formula & case & method & remark & result \\
\hline
amorphous mixed oxide of indium, gallium and zinc in the atomic proportions 2:1:1 & In atom (bonded to 5 O; 3.48 Å from the defect) at interstitial H (charge +1; as a hydroxyl; nearest metals Ga at 2.5 Å, In at 2.6 Å, In at 2.6 Å, Zn at 2.8 Å and In at 2.9 Å) & r2SCAN & not checked against measurements; a learned potential made the glass; without the cell's charged background, about 0.2 eV higher per unit of positive charge; with the core hole its sign may differ & initial-state In 1s binding-energy shift (relative to its element's mean in the defect-free film) 0.21 eV; initial-state In 1s binding-energy shift (relative to the same atom without the defect) 0.17 eV \\
freestanding Hf$_{0.5}$Zr$_{0.5}$O$_{2}$ membrane with (001) faces and 6 cation layers, derived from the polar oIII polymorph (Pca2_1) & polar c axis, layer-by-layer Hf/Zr ordering, OH⁻ and H⁺ adsorbed on the positive and negative faces respectively, each at 1 per 26 Å² & one-shot HSE06 on r²SCAN+rVV10 orbitals and geometries & not checked against measurements & surface energy (mean of both faces, relative to the crystal and free H2O at 0 K) 1.21 J/m2; energy relative to the bulk monoclinic (P21/c) phase and free H2O at 0 K 400.6 meV per cation; energy of the crystal that it was cut from relative to the bulk monoclinic (P21/c) phase 66.7 meV per cation \\